First-principles data

Task: estimate the rev-vdW-DF2 result for Br in place of one Si atom 0.3 Å below the Ni/Si-terminated NiSi(111) surface (axes b < a < c, Br relaxes off the site) (remark: this method missed its lab check on pure metals).
Answer: substitution energy (Br taken from gaseous HBr minus ½ H2, Si returned to solid Si) -0.29 eV and segregation energy (from the like site 4.9 Å deep, negative if this site is favored) -3.30 eV

Task: estimate the r2SCAN+rVV10 result for the etch reaction MgCl2(s) + NMe3(g) → MgCl2(NMe3)(g) of bulk MgCl2 (R-3m).
Answer: overall reaction energy per atom removed 1.29 eV

Task: estimate the ωB97M-V/SMD//B3LYP-D4 with no outer waters and a literature proton hydration energy result for CH2O2(aq) ⇌ H⁺(aq) + CHO2⁻(aq) (ligand, in any protonation state: formate) (remark: this method missed its lab check; the method's mean absolute error on like measurements is 3.0 log units).
Answer: pKa at 25 °C 4.5 and standard Gibbs energy of reaction at 25 °C 25.6 kJ/mol

Task: estimate the r2SCAN-D4//PBE0-D3(BJ) result for the gas-phase reaction La(NiPr2)3 → LaH(NiPr2)2 + iPrN=CMe2 (remark: not checked against measurements; the saddle lies below the separated products).
Answer: activation enthalpy at 298 K (one step) 86.6 kJ/mol

Task: estimate the DFT-LDA result for CaSnO3 perovskite (stress-free, space group Pnma, pseudocubic axes a ≤ b ≤ c, single domain at 0 K and fixed strain).
Answer: lowest principal static permittivity 14.0, middle principal static permittivity 14.7 and highest principal static permittivity 23.5

Q: What does r2SCAN with semicore states give for a Zn atom (bonded to 4 O at 1.97 to 2.04 Å) in amorphous phase of In-Ga-Zn-O with 3:1:2 cation stoichiometry (defect-free, quenched sample 3) (remark: such values missed their lab check; a learned potential made the glass)?
A: The quadrupole coupling C_Q of ⁶⁷Zn is 14.3 MHz.

Task: estimate the RPBE-D3//r2SCAN+rVV10 result for EtSH adsorbed on fluorinated monoclinic HfO2(-111), with 18.3 F per nm² (coverage 0.76 per nm², intact) (remark: not checked against measurements; the surface is metastable, as it has a lower form; a bond of the surface opens).
Answer: adsorption energy (negative if bound) -0.64 eV

Task: estimate the transition-state theory on ωB97M(2)//PBE0-D3(BJ) result for the gas-phase reaction Al(tBu)3 + H2O → Al(tBu)2(OH) + isobutane (remark: not checked against measurements; the reactants first form a complex; the barrier from the reactants' complex may be much higher).
Answer: log10 of the rate per molecule in s⁻¹ under 100 Pa of the co-reactant (200 °C) 3.3, log10 of the rate per molecule in s⁻¹ under 100 Pa of the co-reactant (300 °C) 3.1 and log10 of the rate per molecule in s⁻¹ under 100 Pa of the co-reactant (400 °C) 3.0